Computed values

Calculations on a two-dimensional structure of TiS5 in #63 (1-layer-thick film) with MACE-MPA-0+D3(BJ) (machine-learned potential) yield an E_f of -0.61 eV atom⁻¹.
With PET-OMAD-S (machine-learned potential), we obtain for BaSiSe3 in #12 a lowest zone-center optical phonon frequency (negative if imaginary) of 27.42 cm^-1.
Calculations on a neutral Ge-site vacancy in Ti3VSi2Ge2 in #47 (32 atoms/cell) with r2SCAN+SOC yield an electronic DOS in a window of about ±0.4 eV centered on the Fermi energy of 0.668 states/eV per atom.
With r²SCAN, we obtain for the (100) surface of Au2SnBi in Pmmn (8.8 Å film) a workfunction of 4.36 eV.
With GGA-PBEsol, we obtain for a neutral Ti-site vacancy in Ti3Pd4 in #148 (28 atoms/cell) an electronic DOS in a window of about ±0.4 eV centered on the Fermi energy of 1.077 states/eV per atom.
Calculations on the (100) surface of NiCu3 in I4/mmm (7.1 Å film) with r²SCAN (remark: doubtful) yield an electronic DOS in a window of about ±0.2 eV centered on the Fermi energy of 0.440 states/eV per atom.
With GGA-PBEsol, we obtain for a C-for-N substitution (next to 3 Hf and 3 Nb) in HfNbN2 in #187 (substitution level 1/24) a ΔE_sub of 1.50 eV.
Calculations on the (101) face of PtCu6 in #139 (thickness t = 8.0 Å) with PET-OMat-S (machine-learned potential) yield a specific surface energy of 1.71 J/m^2.
With r²SCAN, we obtain for the (110) surface of TiMnAl2 in P4/mmm (5.9 Å film) a specific surface energy of 1.71 J/m^2.
With PET-MAD-S 1.6 (machine-learned potential), we obtain for CaScTaIr2 in #119 a lowest zone-center optical phonon frequency (negative if imaginary) of 92.35 cm^-1.
With HSE, we obtain for a Rh-for-Al substitution in α-silver aluminate (substitution level 1/13) (remark: doubtful: it includes the strain energy of another functional's geometry) a ΔE_sub of 5.28 eV.
Calculations on an As-for-S substitution in InHS in #2 (substitution level 1/8) with r2SCAN+D3(BJ) yield a total magnetic moment per cell of 1 μB and a maximum local spin moment of 0.311 μB.